formula & space group & functional & lowest Γ-point phonon frequency excluding acoustic modes (imaginary reported as negative) [cm^-1] \\
\hline
TaRuCoNi & Pmmm & GGA-PBEsol & 145.5 \\